Calculated properties

Within HSE06, the Nb-F pair (Nb_Hf–Fᵢ) in monoclinic HfO₂ (space group P2₁/c, monoclinic) (charge -2, spin 1, about C1 symmetry, nucleus: O with 2 Hf at 2.00 to 2.01 Å and 1 Nb at 2.09 Å, 2.09 Å from the atom with the most spin) is found to have a principal component of A(¹⁷O) with the smallest absolute value of 0.67 MHz, a principal component of A(¹⁷O) with the second-largest magnitude of 3.26 MHz, a largest-magnitude principal value of the ¹⁷O hyperfine tensor of 6.12 MHz and a core contribution to the ¹⁷O Fermi contact term of 1.02 MHz.

The C-Mg pair (CAl–MgAl) in sapphire (Al₂O₃) (charge +2, spin 1, about C1 symmetry, nucleus: O with 3 Al at 1.79 to 1.87 Å, 2.55 Å from the atom with the most spin) was studied in HSE06, where its principal component of A(¹⁷O) with the smallest absolute value equals -1.99 MHz, its principal component of A(¹⁷O) with the second-largest magnitude equals -3.93 MHz, its largest-magnitude principal value of the ¹⁷O hyperfine tensor equals -15.8 MHz and its core contribution to the ¹⁷O Fermi contact term equals 4.07 MHz.

Within HSE06, the Ga-vacancy pair (GaHf–VO) in ordered Hf₀.₅Zr₀.₅O₂ (space group Pc, monoclinic) (polar orthorhombic phase, Hf and Zr in alternate (001) planes, charge 0, spin 1/2, on the O site with 2 Hf and 1 Zr at a mean 2.11 Å, about C1 symmetry, nucleus: O with 1 Hf at 2.03 Å and 2 Zr at 2.04 to 2.13 Å, 2.75 Å from the atom with the most spin) (remark: this charge is never the stable one) is found to have a principal component of A(¹⁷O) with the smallest absolute value of -19.9 MHz, a principal component of A(¹⁷O) with the second-largest magnitude of -20.0 MHz, a largest-magnitude principal value of the ¹⁷O hyperfine tensor of -30.1 MHz and a core contribution to the ¹⁷O Fermi contact term of 2.28 MHz.

Substitutional Os on the Mg site (OsMg) in MgO (space group Fm3̄m, cubic) (charge +3, spin 3/2, about Oh symmetry, nucleus: O with 6 Mg at 2.08 to 2.14 Å, 3.6 Å from the atom with the most spin, mean of 8 alike) was studied in HSE06, where its principal component of A(¹⁷O) with the smallest absolute value equals -0.17 MHz, its principal component of A(¹⁷O) with the second-largest magnitude equals -0.17 MHz, its largest-magnitude principal value of the ¹⁷O hyperfine tensor equals -0.88 MHz and its core contribution to the ¹⁷O Fermi contact term equals 0.14 MHz.

The Si-Sr pair (SiLa–SrLa) in hexagonal La₂O₃ (charge +1, spin 1/2, about C1 symmetry, nucleus: O with 1 Si at 1.65 Å and 2 La at 2.62 to 2.73 Å, 2.8 Å from the atom with the most spin) was studied in HSE06 (remark: a lower, rearranged state exists), where its principal component of A(¹⁷O) with the smallest absolute value equals -1.53 MHz, its principal component of A(¹⁷O) with the second-largest magnitude equals -1.85 MHz, its largest-magnitude principal value of the ¹⁷O hyperfine tensor equals -30.7 MHz and its core contribution to the ¹⁷O Fermi contact term equals 8.02 MHz.

Ag on Zr's site in monoclinic ZrO2 (space group P21/c) (charge +2, spin 1/2, about C1 symmetry, nucleus: O with 3 Zr at 2.17 to 2.24 Å, with the most spin) was studied in HSE06 (remark: a lower, rearranged state exists), where its principal component of A(¹⁷O) with the smallest absolute value equals 73.0 MHz, its principal component of A(¹⁷O) with the second-largest magnitude equals 73.7 MHz, its largest-magnitude principal value of the ¹⁷O hyperfine tensor equals -292 MHz and its core contribution to the ¹⁷O Fermi contact term equals 105 MHz.

Within HSE06, substitutional Ni on the Ge site (NiGe) in argutite (GeO₂) (charge -2, spin 1, about D2h symmetry, nucleus: O with 3 Ge at 1.86 to 1.90 Å, 4.38 Å from the atom with the most spin, mean of 2 alike) is found to have a principal component of A(¹⁷O) with the smallest absolute value of -3.93 MHz, a principal component of A(¹⁷O) with the second-largest magnitude of -3.97 MHz, a largest-magnitude principal value of the ¹⁷O hyperfine tensor of -5.01 MHz and a core contribution to the ¹⁷O Fermi contact term of 0.08 MHz.

W on In's site in InGaZnO4 (space group P2/m) (Ga and Zn ordered in rows, charge +1, spin 1, on the In site with 6 O at a mean 2.19 Å, about C2h symmetry, nucleus: O with 1 W at 2.02 Å, 1 Zn at 2.04 Å and 2 In at 2.19 to 2.25 Å, 2.02 Å from the atom with the most spin, mean of 4 alike) was studied in HSE06 (remark: sensitive to the k-mesh), where its principal component of A(¹⁷O) with the smallest absolute value equals 1.40 MHz, its principal component of A(¹⁷O) with the second-largest magnitude equals 2.43 MHz, its largest-magnitude principal value of the ¹⁷O hyperfine tensor equals -6.23 MHz and its core contribution to the ¹⁷O Fermi contact term equals 0.41 MHz.

La on Hf's site next to Ti on Hf's site in HfSiO4 (space group I41/amd) (charge +1, spin 1, about C1 symmetry, nucleus: O with 1 Si at 1.64 Å and 1 Hf at 2.07 Å, with the most spin) was studied in HSE06, where its principal component of A(¹⁷O) with the smallest absolute value equals 19.2 MHz, its principal component of A(¹⁷O) with the second-largest magnitude equals 19.8 MHz, its largest-magnitude principal value of the ¹⁷O hyperfine tensor equals -128 MHz and its core contribution to the ¹⁷O Fermi contact term equals 41.6 MHz.

Within HSE06, Os on Ti's site in rutile TiO2 (space group P42/mnm) (charge +3, spin 1/2, about D2h symmetry, nucleus: O with 1 Os at 1.84 Å and 2 Ti at 2.14 to 2.15 Å, 1.84 Å from the atom with the most spin, mean of 2 alike) is found to have a principal component of A(¹⁷O) with the smallest absolute value of 0.86 MHz, a principal component of A(¹⁷O) with the second-largest magnitude of -1.76 MHz, a largest-magnitude principal value of the ¹⁷O hyperfine tensor of 6.32 MHz and a core contribution to the ¹⁷O Fermi contact term of -3.34 MHz.

The Fe-Li pair (FeGa–LiGa) in monoclinic Ga₂O₃ (charge -2, spin 5/2, on the Ga site with 6 O at a mean 2.00 Å and the Ga site with 6 O at a mean 2.00 Å, about C1 symmetry, nucleus: O with 3 Ga at 1.85 to 2.11 Å and 1 Fe at 2.08 Å, 2.08 Å from the atom with the most spin) was studied in HSE06, where its principal component of A(¹⁷O) with the smallest absolute value equals -6.84 MHz, its principal component of A(¹⁷O) with the second-largest magnitude equals -7.12 MHz, its largest-magnitude principal value of the ¹⁷O hyperfine tensor equals -15.7 MHz and its core contribution to the ¹⁷O Fermi contact term equals 2.07 MHz.

Within HSE06, the Hf-Na pair (Hf_Si–Naᵢ) in low quartz (SiO₂) (charge 0, spin 1/2, about C1 symmetry, nucleus: O with 1 Si at 1.59 Å, 1 Hf at 2.03 Å and 1 Na at 2.25 Å, 2.03 Å from the atom with the most spin) (remark: this charge is never the stable one) is found to have a principal component of A(¹⁷O) with the smallest absolute value of -14.4 MHz, a principal component of A(¹⁷O) with the second-largest magnitude of -15.8 MHz, a largest-magnitude principal value of the ¹⁷O hyperfine tensor of -26.0 MHz and a core contribution to the ¹⁷O Fermi contact term of 1.85 MHz.

Substitutional Mo on the In site (MoIn) in cubic In₂O₃ (charge +1, spin 1, on the In site with 6 O at a mean 2.19 Å, about C2 symmetry, nucleus: O with 1 Mo at 2.01 Å and 3 In at 2.24 to 2.30 Å, 2.01 Å from the atom with the most spin, mean of 2 alike) was studied in HSE06, where its principal component of A(¹⁷O) with the smallest absolute value equals 1.91 MHz, its principal component of A(¹⁷O) with the second-largest magnitude equals -4.36 MHz, its largest-magnitude principal value of the ¹⁷O hyperfine tensor equals 6.08 MHz and its core contribution to the ¹⁷O Fermi contact term equals 0.48 MHz.